{"compound": "ZnAlSbTe", "space_group": "R3m", "system": "gap: own, wavelength: 589, thickness: 500", "method": "r²SCAN with independent particles and r²SCANh's gap, where absorption reaches 1 per μm", "threshold energy hν for an absorption coefficient of 1 per micron [eV]": 2.37}
{"compound": "Y3InSe6", "space_group": "R3", "method": "strained cells' stresses (r²SCAN)", "longitudinal modulus M passed to AMSET [GPa]": 92}
{"compound": "Ga2Al4O9", "space_group": "P-3c1", "method": "r²SCANh", "remark": "without LO-TO splitting", "top zone-centre optical mode [1/cm]": 832}
{"compound": "ordered CdTe0.5Se0.5", "space_group": "P-4m2", "method": "G0W0@r²SCAN", "N_v*K* (holes, G_0W_0)": 0.9, "minimum directional hole effective mass (G₀W₀) [mₑ]": 0.45, "hole mass m_h at the G_0W_0 level (max. over directions) [mₑ]": 0.68, "assured hole Fermi-surface complexity factor N_v*K* at the G₀W₀ level": 0.9, "assured G0W0 hole DOS effective mass [mₑ]": 0.46}
{"compound": "La2CdGe3", "space_group": "Fmmm", "method": "r²SCAN", "density [g/cm^3]": 6.84, "ΔE vs. competing phases [meV/atom]": 87, "cohesive energy [eV per atom]": 4.11, "D(E_F) [per eV per atom]": 0.40}
{"compound": "NiGeTeO6", "space_group": "P4_2nm", "method": "r²SCAN+U", "magnetization M [Bohr magnetons per atom]": 0.00}
{"compound": "Sc2PtGe", "space_group": "Fm-3m", "method": "r²SCAN", "bulk modulus B_0 [GPa]": 117}
{"compound": "BeZnSn2As4", "space_group": "I-4", "system": "(211) surface plane", "method": "r²SCAN+rVV10", "specific surface energy [J/m²]": 0.89}